regular C-C bond with added N near the interface of SiO₂ on the polar faces of 4H-SiC (model 4), 1.1 Å deep in 4H-SiC, interface 1, Si-face (0001) 4H-SiC/SiO₂ | HSE06 (remark: one site in one model; the defect moves or rebonds away from this site; this method missed its lab check) | C1̄3 Fermi contact hyperfine constant A_iso of the most spin-polarized atom, charge state +2: 114.1 MHz